compound & symmetry & system & theory & remark & result \\
\hline
lone Pd ad-atom on Pt(111) & - & - & r2SCAN+rVV10 & the program warned about an electronic state & nearest Pt neighbor distance in the transition-state geometry of the most favorable hop 2.52 Å; adatom height at the transition state of the easiest hop, relative to the clean surface's outermost atom 1.96 Å; Bader partial charge at the lowest-barrier hop's transition state 0.16 e; size of the adatom's Hirshfeld spin moment at the activated state of the easiest hop 0.00 μ_B \\
unsupported (010) nanosheet comprising 6 cationic layers of orthorhombic Pca21-HfO₂ & - & polar axis c, 2×1 cell, bare, doped with 1 Ti for Hf per 53 Å² cell, dopants in the second cation layer at the face with the higher vacuum level before doping & one-shot HSE06 on r2SCAN+rVV10 orbitals and geometries & not checked against measurements; the k-mesh can miss a band edge & IP (face with the higher vacuum level prior to doping) 8.76 eV; ionisation energy at the face with the lower vacuum level before doping 8.88 eV; EA at the face with the higher vacuum level prior to doping 3.76 eV; EA, face with the lower undoped vacuum level 3.87 eV; theoretical Eg (counting any surface states) 5.01 eV \\
α-cristobalite SiO₂(101) surface with 4.9 Si-H groups per nm² & - & etch step (*O)3SiH + H2O(g) → (*O)2SiH(OH) + *OH (H2O breaking the Si-O back bond), simulation cell of 1.63 nm² & r2SCAN+rVV10 & - & length of the newly formed Si–O bond in the product 1.65 Å; length of the newly formed O–H bond in the product 0.96 Å \\
rutile GeO₂ & #136 & As on the Ge site next to Sb on the Ge site, charge 0, atom: As with 6 O at 1.91 to 2.14 Å, part of the defect & PBEsol ΔSCF on r2SCAN geometries & such values missed their lab check & As 3d BE shift referenced to the arsenic-on-germanium defect with charge +1 -2.29 eV \\
amorphous InGaZnO_x (In/Ga/Zn molar ratio 5/1/6) & - & O atom (bonded to 1 In and 3 Zn; 2.51 Å from the defect) at an O vacancy with one H 2.5 Å away (charge -1; as H on metal; the missing O was bonded to 2 In and 2 Zn; the metals nearest to the vacant site are In at 1.6 Å, In at 1.9 Å, In at 2.5 Å, Zn at 2.5 Å and Zn at 2.8 Å) & HSE06 on r2SCAN geometries & such values missed their lab check; a learned potential made the glass; it may ionize in a larger cell; metals trap two of the electrons, and in HSE06 such forms are almost never as stable as charge +1; includes a lasting rearrangement of the glass & nuclear quadrupole coupling constant C_Q of ¹⁷O 2.42 MHz \\
bare wurtzite ZnO(10-10) & - & O atom (bonded to C, and to Zn of the surface) of intact adsorbed HCOOH, coverage 0.75 per nm² & HSE06 ΔSCF on r2SCAN+rVV10 geometries & not checked against measurements; at best metastable, as a reacted form is lower & O 1s BE shift (reference: O attached to C in HCOOH vapor) -2.88 eV \\
cubic Y₂O₃ & - & Ti on the Y site, ground-state configuration in each charge state & DD-r2SCAN & the supercell may bias an open shell's anisotropy; not checked against measurements & minimum principal component of the elastic dipole tensor for q = 0 (positive = expansive) -10.7 eV; middle principal value of the elastic dipole tensor Pij at q = 0 (positive = expands the crystal) -10.7 eV; largest principal value of the elastic dipole tensor in charge state 0 (positive for lattice expansion) -9.5 eV \\
amorphous In-Ga-O with In:Ga = 2:1 & - & O atom (bonded to 2 In and 1 Ga; 2.77 Å from the defect) at interstitial H (charge -1; as H on metal; nearest metals In at 1.8 Å, In at 2.0 Å, In at 3.0 Å, In at 3.4 Å and Ga at 3.5 Å) & LAK on r2SCAN geometries & such values missed their lab check; a learned potential made the glass; usually not the lowest form at this charge; includes a lasting rearrangement of the glass & nuclear quadrupole coupling constant C_Q of ¹⁷O 4.27 MHz \\
non-crystalline Ga₂O₃ & - & O atom (neighbours Ga at 1.88 Å (which has 4 O), Ga at 1.93 Å (4 O), Ga at 1.94 Å (5 O); 2.36 Å from the defect) at an O vacancy (charge 0; the missing O was bonded to 3 Ga; nearest metals Ga at 1.5 Å, Ga at 1.6 Å, Ga at 2.1 Å, Ga at 3.2 Å and Ga at 3.4 Å) & r2SCAN with half a core hole & such values missed their lab check; a learned potential made the glass & E_onset(with defect) − E_onset(without defect) for the same atom's O K-edge absorption -0.60 eV; centre-of-gravity shift of the O K-edge absorption spectrum with respect to the same atom in the defect-free cell -0.19 eV \\
gaseous Hf2(C8H20N2Si)4 (C8H20N2Si has SMILES CC(C)[N-][Si](C)(C)[N-]C(C)C) & - & of the crystal in space group P21/c, Z = 4 (primitive cell), hypothetical packing adopted from the Zr analogue & rev-vdW-DF2 & - & net dipole moment 0.62 D; average hafnium–nitrogen bond length 2.183 Å; mean Hf–Hf distance across the bridging ligands 3.519 Å \\
amorphous Ga-Zn-O with Ga:Zn = 1:1 & - & Ga atom (bonded to 4 O; 2.98 Å from the defect) at an O vacancy (charge +2; the missing O was bonded to 2 Ga and 1 Zn; nearest metals Ga at 3.0 Å, Zn at 3.0 Å, Ga at 3.0 Å, Ga at 3.0 Å and Ga at 3.7 Å) & r2SCAN & not checked against measurements; a learned potential made the glass; includes a lasting rearrangement of the glass; without the cell's charged background, about 0.2 eV higher per unit of positive charge; with the core hole its sign may differ & Ga 1s binding energy shift in the initial-state approximation, relative to the Ga mean in the pristine film 0.32 eV; initial-state ΔBE(Ga 1s) vs. the same atom without the defect -0.10 eV \\
(CH)_S substitutional defect in an isolated GaS monolayer & - & - & dielectric-dependent range-separated hybrid r2SCAN & - & stable charge state at midgap Fermi level -1 e; maximum stable defect charge q_max 1 e; lowest accessible stable charge state q -1 e \\